Computed values

According to r2SCAN, grain-boundary Cu in fcc Ir, S11 (113)[1-10] symmetric tilt boundary (replacing iridium 2.3 Å from the grain-boundary plane, one solute atom for every 0.86 nm²) (remark: this method missed its lab check) has an E_seg vs. substitutional solute in bulk Ir (E_seg < 0: segregation favored) of 0.02 eV.